Simulation summary

| Compound | Symmetry | Case | Theory | Remark | Result |
|---|---|---|---|---|---|
| CsRbPtCl$_4$Br$_2$ | #119 | - | HSEsol | - | C33 17.86 GPa; C44 8.23 GPa; VRH Poisson's ratio 0.255; polycrystalline longitudinal sound velocity 2.214 km/s; isotropic aggregate V$_S$ 1.270 km/s; θ$_D$ from elastic constants 135.4 K |
| BaPbBi$_2$ | #63 | - | DFT (PBEsol) | - | computed band gap 0.00 eV |
| CaCrRh2 | P4/mmm | - | HSE06 hybrid DFT | - | average DOS within approximately ±0.2 eV of the Fermi level 0.454 states/eV per atom; spin polarization near the Fermi level 32.68 %; highest spin moment of any atom 3.051 μB |
| C2Cl4N3P | Cmcm | - | rVV10 | doubtful | average electron effective mass 3.62 m_e |
| ordered AgSn$_{0.5}$Ge$_{0.5}$SiP$_3$ | #1 | P1 ordering, 43% unlike pairs | DFT (PBEsol) | - | volume per atom 20.7 Å³/atom |
| KNaPuCl$_6$ | #8 | +3% biaxial strain parallel to (001), zero out-of-plane strain | r2SCAN meta-GGA | - | total magnetic moment per atom 0.44 μB per atom |
| Ru2CoAgAl6 | Amm2 | at 5 GPa | DFT (PBEsol) | - | average DOS within approximately ±0.2 eV of the Fermi level 0.359 states/eV per atom |
| Y$_6$AsBi$_3$Sb$_2$ | #5 | uniaxial [100] strain of +3%, laterally clamped | DFT (PBEsol) | - | average DOS within approximately ±0.4 eV of the Fermi level 0.183 states/eV per atom; strain energy E$_s$ 7.891 meV/atom; uniaxial stress (+ tensile, − compressive) 3.042 GPa |
| LiGaSnSe$_4$ | #82 | - | HSE06 hybrid DFT | - | theoretical density 4.508 g cm⁻³; average nearest-neighbor distance 2.460 Å; unit-cell parameter a 5.907 Å; cell length c 10.79 Å; average of the 4 shortest interatomic distances from the Li site 2.582 Å |
| Ag$_2$ZnSiS$_4$ | #82 | -4.5% biaxial strain parallel to (001), zero out-of-plane strain | DFT (PBEsol) | doubtful | hole conductivity effective mass (directional harmonic mean) 0.907 m_e |
| Heusler GdAg$_2$In | - | shear strain of +4.5% between the [110] and [001] directions | HSE06 hybrid DFT | - | computed band gap 0.00 eV |
| La$_3$Mn$_2$N$_3$P$_2$ | #139 | - | optB88-vdW | doubtful: it includes the strain energy of another functional's geometry | formation energy per atom -1.31 eV per atom |